## hydroxylated monoclinic ZrO2(-111), with 4.5 bridging OH per nm², reaction MoCl5 → MoCl4* + Cl* at a full inhibitor layer of butylphosphonic acid (bound by BuPO3H2 + OH* → PC4H10O3* + H2O; 4.5 per nm²), less one molecule per cell,, 1.33 nm² cell
r2SCAN+rVV10 results
remark: an unconfirmed saddle; the reference layer relaxed to a lower form
Bader charge of the reacting Zr atom at the transition state: 2.63 e
Bader charge of the reacting O atom at the transition state: -1.20 e
Bader charge of the reacting Mo atom at the transition state: 2.13 e
Bader charge of the reacting Cl atom at the transition state: -0.58 e